DFT results

Ru (P63/mmc, No. 194), B-O interstitial pair, 96-site supercell, 1.55 Å apart, sharing 3 host neighbours, B beside 6 Ru, O beside 4 Ru by PBEsol on rescaled r2SCAN geometries (remark: not checked against measurements; may not be converged with the cell's size) -> binding energy Eb (positive values indicate an attractive interaction) -1.154 eV
tetragonal (P42/nmc) HfO2 doped with 6.25 at.% Sn (cation basis), clamped to the polar phase's (001) plane at 0% biaxial strain, in its own lowest orientation, one quasi-random Hf30Sn2O64 cell by r2SCAN+rVV10 (remark: the tetragonal cell is distorted, and is tetragonal only on average) -> mean Z* of Sn 4.37 e, mean Z* of Hf 5.23 e, mean Z* of O -2.59 e
bixbyite In2O3 (Ia-3, No. 206), Al_{In}, S6-symmetric In site, neutral by HSE06 (partly with r2SCAN force constants) + T-matrix (remark: not checked against measurements) -> minimum resonant phonon-scattering frequency, sharp or broad, from the phase shifts δ(ω) 4.8 THz
O3≡Si• dangling bond near the SiO2/Si0.5Ge0.5(001) interface, with the Si0.5Ge0.5 pseudomorphically strained to Si, 3.6 Å into the amorphous SiO2 from interface 2, total charge 0, reaction: Si-H + H2O → Si-OH + H2 by r2SCAN+rVV10 + transition-state theory with a kT/h prefactor (remark: one path at one site in one model; an end point may not be fully relaxed; the products have a lower arrangement; not checked against measurements) -> log10 k_−1 (k_−1 in s⁻¹, reverse step, ZPE-corrected) at 125 °C -12.6, log10 k_−1 (k_−1 in s⁻¹, reverse step, ZPE-corrected) at 400 °C -2.0
o-HfO2 (Pca21, No. 29), Ti_{Hf}–H_{i}, charge -3, C1 symmetry, local vibrational mode: the highest of 3 by r²SCAN -> harmonic vibrational wavenumber 1561 cm-1, harmonic frequency with the defect's H replaced by D 1115 cm-1
HfS2 (P-3m1, No. 164), 1T polytype, in tension along [0001], other stresses relaxed by r2SCAN+rVV10 -> transverse strain along [2-1-10] at 12.5% tensile strain -0.1 %, transverse strain along [2-1-10] at 15% tensile strain -0.1 %
La-doped HfO2/SiO2 bilayer on the Si(001) substrate, added F atom (bonded to 1 Si at 1.59 Å; 0.9 Å into the amorphous SiO2 from the Si/SiO2 interface at the channel's lower face) at a Si dangling bond (backed by two Si and one O) with added F (charge 0; 0.2 Å into the amorphous SiO2 from the Si/SiO2 interface at the channel's lower face) in a stack by HSE (remark: one small model of the interface) -> IAO-derived net atomic charge q(F) in the ground state -0.54 e
Al(CH3)3 adsorbate on gamma-TiAl(110) (Al termination) precovered with F at 17.5 nm⁻², 1.37 nm² cell by r2SCAN+rVV10//rev-vdW-DF2 (remark: the same calculation in rev-vdW-DF2 missed its lab check on clean surfaces; the surface itself rearranges; an adsorbed state may be short-lived; the layer has a lower arrangement that the search missed; the search may have missed a lower arrangement of the layer; may include a further rebuilding of the surface; the slab's lower magnetic state isn't used; it binds differently on the clean surface) -> change in adsorption energy relative to the clean surface (positive = weaker binding) 0.30 eV
rhenium cluster (n = 4) on a bare MgO(100) substrate, lowest flat-lying form by r2SCAN+rVV10 -> shortest Re-Re distance in the cluster 2.29 angstrom, shortest bond length to surface O 2.12 angstrom, net Bader charge of the cluster -0.52 e, Hirshfeld-partitioned net spin moment on the supported cluster 1.4 Bohr magnetons, adhesion energy from a single-point free-cluster reference at the supported geometry (positive if bound) 4.74 eV
α-Al2O3(0001) (hydroxylated, bridging OH: 15.3 nm⁻²), band of the C-C stretch of CH3 bonded to C (mixed with the C-C stretch of CH2 bonded to C and Si; one mode per cell) at the reacting site after the step O-H* + Si(nPr)Cl3 → O-Si(nPr)Cl2* + HCl, 1.4 nm² cell by r2SCAN+rVV10 (remark: such values missed their lab check in r2SCAN+rVV10; the product may have lower forms) -> ω_harm 1049 cm-1, harmonic frequency of the deuterated isotopologue (D replacing H) 863 cm-1
GaP, Pt_{Ga}, charge +1, spin 1, about Cs symmetry, nucleus: P with 4 Ga at 2.36 Å, 5.95 Å from the atom with the most spin, mean of 2 alike by HSE (remark: the ground state is unsure; the isotropic part lacks core polarization) -> ³¹P principal hyperfine coupling constant (smallest in magnitude) 17.3 MHz, ³¹P principal hyperfine coupling constant (intermediate in magnitude) 17.7 MHz, largest-magnitude principal value of the ³¹P hyperfine tensor 32.7 MHz
a-InGaZnO (In:Ga:Zn = 10:1:1), O atom (bonded to 4 In at 2.12 to 2.38 Å), defect-free, quenched sample 6 by r2SCAN with semicore states (remark: such values missed their lab check; a learned potential made the glass) -> ¹⁷O quadrupolar coupling constant C_Q 1.49 MHz
a-Ga2O3, O atom (neighbours Ga at 1.84 Å (which has 4 O), Ga at 1.90 Å (5 O), Ga at 2.01 Å (5 O)), defect-free, quenched sample 7 by r²SCAN (remark: not checked against measurements; a learned potential made the glass) -> O 1s binding energy shift without final-state effects, relative to the O average in the defect-free film -0.67 eV
(101)-oriented alpha-cristobalite SiO2 with 4.9 Q3 Si-OH surface sites per nm², gain peak (mostly the O-H stretch of hydrogen-bonded OH bonded to Si) in the infrared difference spectrum (after less before, reacting groups only, field normal to the surface, 20 cm-1 line width) of the step O-Ru(C5H5)* + H2O + H2O → O-Ru(OH)* + CpH + H2O (earlier: RuCp2 binds at O-H and loses Cp as CpH), 1.6 nm² cell by r2SCAN+rVV10 (remark: not checked against measurements; the product may have lower forms) -> height-matched single-line IR intensity gained per simulation cell 130 km/mol
C (Fd-3m, No. 227), Mg_{C}–C_{i}, in its lowest form at each charge by r²SCAN -> transition level ε(1-/2-) measured from the VBM 3.92 eV, pressure coefficient of the energy separation from the VBM up to the (-1/-2) level 2 meV/GPa, d[EC − ε(-1/-2)]/dP 3 meV/GPa
bare Co(0001), surface Co atom (bonded to 9 Co, and to C and W of the adsorbate; level with the adsorbate-free surface's top heavy atom) beside the adsorbed product of the step W(CO)5* → W(CO)4* + CO* (earlier: W(CO)6 dissociates at its bond to CO), coverage 1.19 per nm² by r2SCAN on r2SCAN+rVV10 geometries (remark: the product may have lower forms) -> ground-state Bader charge of Co -0.06 e, Bader charge on core-ionised Co, counting the hole's positive charge -0.12 e, spin magnetic moment localised on the cobalt site in the ground state (GS) 1.44 Bohr magnetons, site-resolved Co spin moment after core-hole creation 0.27 Bohr magnetons
dissociation of adsorbed CH3C(O)CHC(CH2)O into CH3CCHC(CH2)O* and O* on Al-terminated Ni2Al3(10-11) by RPBE//rev-vdW-DF2 (remark: not checked against measurements) -> ΔE_rxn (species adsorbed separately) -0.84 eV
near-interface Ga vacancy, SiO2 on (1-100) GaN, 6.3 Å into the GaN from interface 1, at a site bonded to 4 N, Fermi level at the VBM of GaN, against α-Ga by r²SCAN (remark: one site in one model; the defect moves or rebonds away from this site; not checked against measurements) -> formation energy of the defect with charge q = +4 7.52 eV, formation energy of the defect with charge q = +3 6.99 eV, formation energy of the defect with charge q = +2 7.36 eV
diffusion of the interstitial C along the coincidence interface of RuAl(110) with N-terminated TiN(111), matched at 13:21 surface cells, rotated by 11.3°, TiN strained by 1.7% and -1.2% by r²SCAN (remark: this method missed its lab check; an idealized interface) -> energy barrier to migration along [001] 1.85 eV, energy barrier to migration along [1-10] 1.85 eV, migration barrier along the easiest direction, referenced to bulk 0.13 eV, migration barrier in the easiest direction minus the bulk's, plus the segregation energy -0.14 eV
w-Zn0.67Mg0.33O with 2.08% Zr and 2.08% compensating vacancies on the cation sublattice, stress-free, one quasi-random Zn30Mg16ZrO48 cell, uniform polarization reversal through the layered hexagonal structure by GGA-PBEsol (remark: not checked against measurements) -> polarization reversal barrier 33.2 meV per formula unit, end-point energy difference of the switching path (final minus initial) at fixed dopant arrangement 1.6 meV per formula unit, spontaneous polarization Ps (half the switched charge along c) 72.2 μC cm⁻²
bare (110) surface of GaSb, etch step NF3(g) → F (on 1 Ga) + NF2 (on 1 Sb) (NF3 breaking its N-F bond), 1.58 nm² cell by r2SCAN+rVV10 (remark: not checked against measurements) -> pre-reaction adsorption energy (negative = favorable) -0.19 eV, E_rxn (product minus isolated reactants) -2.13 eV
protolytic elimination of HCl from W(OH)3Cl3 + H2O to form W(OH)4Cl2 in the gas phase by transition-state theory with Eckart tunneling on ωB97M-V//ωB97X-D3(BJ) (remark: this method missed its lab check on rates; a lower saddle may exist) -> log10 of the reaction efficiency k/k_coll at 100 °C in the high-pressure limit -12.5, log10 of the reaction efficiency k/k_coll at 200 °C in the high-pressure limit -11.0, log10 of the reaction efficiency k/k_coll at 300 °C in the high-pressure limit -10.0, log10 of the reaction efficiency k/k_coll at 400 °C in the high-pressure limit -9.3
reaction Al(C2H5)3* → Al(C2H5)2* + C2H5* on Al/Rh-terminated RhAl(110) precovered with 4.0 C2H5 per nm², 1.01 nm² cell by rev-vdW-DF2 (remark: this method missed its lab check on clean surfaces' barriers; the barrier may be too high, as the path starts above the reactants' lowest state; the layer rearranges into a higher form than its reference, and a lower one may exist; the saddle is mainly another motion than the bond's breaking) -> Ea,app (from the gas-phase reactant) -0.39 eV, ΔETS relative to the clean surface (gas-phase reference for both) 1.11 eV
oxygen vacancy with incorporated sulfur near the interface between amorphous SiO2 and the amorphous InGaZnO4 beneath it, 0.3 Å into the amorphous SiO2 from interface 1 by HSE (remark: one site in one model; its depth differs with its charge) -> integrated spin density in charge state +3 1 Bohr magnetons, shortest bond length of the S atom, to O, charge state +3 1.598 angstrom, atomic charge of S in the intrinsic atomic orbital basis, charge state +3 0.50 e, Hirshfeld spin on the main spin-bearing atom, S, q = +3 0.64 Bohr magnetons